At the PBEsol+DMFT level, fcc Pd (-0.75% biaxial strain in the (111) plane) shows a largest lasting moment of a d shell in the paramagnet of 0.131 μB, a largest instantaneous moment of a d shell of 0.734 μB and a mass enhancement of the quasiparticles of 1.281.
According to PBEsol+DMFT, CoPd4Ni8 [C2/m, no. 12] has a largest lasting moment of a d shell in the paramagnet of 1.681 μB and a largest instantaneous moment of a d shell of 1.904 μB.
According to PBEsol+DMFT, L12 Mn3Ge (+0.8% biaxial strain in the (111) plane) has a largest lasting moment of a d shell in the paramagnet of 2.922 μB and a largest instantaneous moment of a d shell of 3.256 μB.
At the PBEsol+DMFT level, LaNiO2 [R-3m, no. 166] shows a largest lasting moment of a d shell in the paramagnet of 1.038 μB and a largest instantaneous moment of a d shell of 1.186 μB.
At the PBEsol+DMFT level, Mn3Fe3PtNi [P4mm, no. 99] shows a largest lasting moment of a d shell in the paramagnet of 3.562 μB and a largest instantaneous moment of a d shell of 3.721 μB.
According to PBEsol+DMFT, Nb2W5 [R-3m, no. 166] has a largest lasting moment of a d shell in the paramagnet of 0.054 μB, a largest instantaneous moment of a d shell of 1.702 μB and a mass enhancement of the quasiparticles of 1.021.
At the PBEsol+DMFT level, Zr2RuPt3Si4 [P-4m2] shows a largest lasting moment of a d shell in the paramagnet of 0.000 μB, a largest instantaneous moment of a d shell of 1.415 μB and a mass enhancement of the quasiparticles of 1.012.
At the PBEsol+DMFT level, VCu3 [P63/mmc] shows a largest lasting moment of a d shell in the paramagnet of 3.035 μB and a largest instantaneous moment of a d shell of 3.350 μB.
At the PBEsol+DMFT level, LaPdO4 [P-1] shows a largest lasting moment of a d shell in the paramagnet of 0.738 μB and a largest instantaneous moment of a d shell of 1.196 μB.
According to PBEsol+DMFT, CsRb2RhO4 [I-4m2, no. 119] (-1% uniaxial strain along [001]) has a largest lasting moment of a d shell in the paramagnet of 0.671 μB, a largest instantaneous moment of a d shell of 1.516 μB and a mass enhancement of the quasiparticles of 1.421.
At the PBEsol+DMFT level, TiCoCu [I4mm, no. 107] (at 7.5 GPa) shows a largest lasting moment of a d shell in the paramagnet of 0.319 μB, a largest instantaneous moment of a d shell of 1.619 μB and a mass enhancement of the quasiparticles of 1.408.
According to PBEsol+DMFT, FeSi2 [Fm-3m] (+0.5% biaxial strain in the (111) plane) has a largest lasting moment of a d shell in the paramagnet of 0.299 μB, a largest instantaneous moment of a d shell of 1.604 μB and a mass enhancement of the quasiparticles of 1.343.
According to PBEsol+DMFT, Mg3CoAu2 [P4/mmm, no. 123] has a largest lasting moment of a d shell in the paramagnet of 0.482 μB, a largest instantaneous moment of a d shell of 1.368 μB and a mass enhancement of the quasiparticles of 1.571.
According to PBEsol+DMFT, FeCo2Ru5 [Cmmm] (on the lattice of FeCo2Ni5) has a largest lasting moment of a d shell in the paramagnet of 0.445 μB, a largest instantaneous moment of a d shell of 1.845 μB and a mass enhancement of the quasiparticles of 1.315.
According to PBEsol+DMFT, PtPdLiGa [P4mm, no. 99] has a largest lasting moment of a d shell in the paramagnet of 0.009 μB, a largest instantaneous moment of a d shell of 0.654 μB and a mass enhancement of the quasiparticles of 1.006.
According to PBEsol+DMFT, CoNiMn2 [P-6m2, no. 187] (on the lattice of CoNiPt2) has a largest lasting moment of a d shell in the paramagnet of 3.606 μB and a largest instantaneous moment of a d shell of 3.749 μB.
At the PBEsol+DMFT level, Hf4Ti2SiGe3 [Amm2, no. 38] shows a largest lasting moment of a d shell in the paramagnet of 0.347 μB, a largest instantaneous moment of a d shell of 1.649 μB and a mass enhancement of the quasiparticles of 1.180.
At the PBEsol+DMFT level, NbCu7 [Fm-3m, no. 225] (+1.6% biaxial strain in the (001) plane, other dimensions held) shows a largest lasting moment of a d shell in the paramagnet of 1.124 μB and a largest instantaneous moment of a d shell of 2.058 μB.
According to PBEsol+DMFT, NbCr3C4 [Fmm2, no. 42] has a largest lasting moment of a d shell in the paramagnet of 0.156 μB, a largest instantaneous moment of a d shell of 1.846 μB and a mass enhancement of the quasiparticles of 1.161.
At the PBEsol+DMFT level, orthorhombic PdGe shows a largest lasting moment of a d shell in the paramagnet of 0.020 μB, a largest instantaneous moment of a d shell of 0.779 μB and a mass enhancement of the quasiparticles of 1.016.
According to PBEsol+DMFT, orthorhombic MnCoSi [Pnma, no. 62] (+2% biaxial strain in the (001) plane) has a largest lasting moment of a d shell in the paramagnet of 2.755 μB and a largest instantaneous moment of a d shell of 3.106 μB.
According to PBEsol+DMFT, h-TiAl2 (+4.5% shear strain between [001] and [010]) has a largest lasting moment of a d shell in the paramagnet of 0.135 μB, a largest instantaneous moment of a d shell of 1.649 μB and a mass enhancement of the quasiparticles of 1.155.
According to PBEsol+DMFT, Ru2ZnGa [I4/mmm, no. 139] has a largest lasting moment of a d shell in the paramagnet of 0.337 μB, a largest instantaneous moment of a d shell of 1.606 μB and a mass enhancement of the quasiparticles of 1.298.
According to PBEsol+DMFT, SrCoAlO6 [P-31c, no. 163] has a largest lasting moment of a d shell in the paramagnet of 0.863 μB and a largest instantaneous moment of a d shell of 1.867 μB.
According to PBEsol+DMFT, LaCoGe [P4/nmm, no. 129] (-1.5% biaxial strain in the (001) plane) has a largest lasting moment of a d shell in the paramagnet of 0.362 μB, a largest instantaneous moment of a d shell of 1.450 μB and a mass enhancement of the quasiparticles of 1.606.
According to PBEsol+DMFT, MnRuRhGe [F-43m] (-3% biaxial strain in the (001) plane, other dimensions held) has a largest lasting moment of a d shell in the paramagnet of 3.545 μB and a largest instantaneous moment of a d shell of 3.708 μB.
According to PBEsol+DMFT, Co2PtSiGe [Amm2, no. 38] (at 6 GPa) has a largest lasting moment of a d shell in the paramagnet of 0.387 μB, a largest instantaneous moment of a d shell of 1.431 μB and a mass enhancement of the quasiparticles of 1.654.
At the PBEsol+DMFT level, YNiO3 [Pnma] shows a largest lasting moment of a d shell in the paramagnet of 0.643 μB, a largest instantaneous moment of a d shell of 1.375 μB and a mass enhancement of the quasiparticles of 2.776.
At the PBEsol+DMFT level, Fe4CoAl2 [R-3m] (at 2 GPa) shows a largest lasting moment of a d shell in the paramagnet of 1.817 μB and a largest instantaneous moment of a d shell of 2.331 μB.
According to PBEsol+DMFT, Cr3Pt7 [C2/m, no. 12] has a largest lasting moment of a d shell in the paramagnet of 3.593 μB and a largest instantaneous moment of a d shell of 3.820 μB.
At the PBEsol+DMFT level, Ta4MoIr3 [I4/mmm, no. 139] shows a largest lasting moment of a d shell in the paramagnet of 0.032 μB, a largest instantaneous moment of a d shell of 1.652 μB and a mass enhancement of the quasiparticles of 1.005.
According to PBEsol+DMFT, LiZr2Mo [P4/mmm, no. 123] has a largest lasting moment of a d shell in the paramagnet of 0.128 μB, a largest instantaneous moment of a d shell of 1.726 μB and a mass enhancement of the quasiparticles of 1.041.